First-principles data

Formula; System; Method; Titanium–hydrogen distance for the bond that the reaction forms [Å]; Mayer bond order of the new Ti–H bond made by the reaction
product complex of the gas-phase ligand exchange WH2Cp2 + TiCl4 → WHCp2Cl + TiHCl3; total electron spin 0; ωB97X-D3(BJ); 1.64; 0.90